First-principles data

formula; symmetry; case; method; remark; substitution energy [eV]
MgYRh; Pnma; Zn_Mg defect, on 1 of 8 sublattice sites; r²SCAN; -; -0.2
Mg4AuSn; R-3m; Zn_Mg defect (10-fold site), on 1 of 16 sublattice sites; MACE-MPA-0 (machine-learned potential); -; 0.4
Hg2Zn5Se2Te5; P1; Ga substituting for Hg (next to 4 Te), 1 in 4; GGA-PBEsol; -; 0.3
Sb2Se2Te; R-3m; Nb_Sb defect, on 1 of 14 sublattice sites; HSE; doubtful: it includes the strain energy of another functional's geometry; -0.9
beta-zinc tetraborate; -; Al_B defect (site 1 of 2), on 1 of 16 sublattice sites; GGA-PBEsol; doubtful: two programs disagree under PBEsol; -0.8
MnIr8; I4/mmm; Ni_Ir defect (next to 10 Ir and 2 Mn), on 1 of 24 sublattice sites; PET-OMat-S (machine-learned potential); -; 0.2
YLuO3; Cm; Ti_Lu defect (site 2 of 3), on 1 of 6 sublattice sites; GGA-PBEsol; -; 2.5
Ba2IrO4; I4/mmm; S_O defect (next to 1 Ir), on 1 of 20 sublattice sites; HSE; -; 1.8
InGaS2; I4/mcm; Hg_Ga defect, on 1 of 8 sublattice sites; HSE; -; 2.5
4H-tin disulfide; -; Lu_Sn defect, on 1 of 8 sublattice sites; PET-OMAD-S (machine-learned potential); doubtful: it includes the strain energy of another functional's geometry; -1.9
Ga4TeSe2S; P3m1; Cl substituting for S, 1 in 4; rev-vdW-DF2; doubtful; 0.6
cinnabar-type mercury(II) oxide; -; Pb_Hg defect, on 1 of 12 sublattice sites; r²SCAN; doubtful: it includes the strain energy of another functional's geometry; -1.1
ZrIrRhIn; I-4m2; Co_Ir defect, on 1 of 8 sublattice sites; PET-OMat-S (machine-learned potential); -; 0.9
Ag2CuPTe4; I-4; Pd_Ag defect (site 2 of 2), on 1 of 8 sublattice sites; GGA-PBEsol; -; -0.1
La2InBi5; Cmmm; Ag_In defect, on 1 of 4 sublattice sites; r2SCAN+SOC; doubtful: it includes the strain energy of another functional's geometry; 0.1
HfZrTi4N6; P3m1; C_N defect (site 2 of 6), on 1 of 24 sublattice sites; SevenNet-0 (machine-learned potential); -; 1.6
Hf2Ge3SiN8; Cm; In_Ge defect (3-fold site), on 1 of 6 sublattice sites; BLYP; doubtful: it includes the strain energy of another functional's geometry; 1.1
La8P3NS3; R-3m; Te_P defect, on 1 of 6 sublattice sites; r²SCAN; -; 0.5
Nb10Ga6C; P-31m; Si_Ga defect, on 1 of 12 sublattice sites; r²SCAN; -; -0.9
Ti3Nb2Ge3; P63/mcm; V substituting for Ti, 1 in 12; r²SCAN; -; 0.9
lanthanum fluoride (LaF3); P-3c1; Cl_F defect (next to 6 F and 3 La), on 1 of 54 sublattice sites; r2SCAN+rVV10; -; 3.0
Sc2Sb2S3Se3; R3m; Cl_S defect (site 1 of 3), on 1 of 12 sublattice sites; HSE06+D3(BJ); -; 0.3
In6NP4As; P3m1; Sn_In defect (site 2 of 6), on 1 of 18 sublattice sites; GGA-PBEsol; doubtful; 0.6
Ag2In; P-62m; Cd_In defect (site 1 of 2), on 1 of 9 sublattice sites; HSE; doubtful: the k-mesh, or the interpolation on it, may be too coarse; -0.3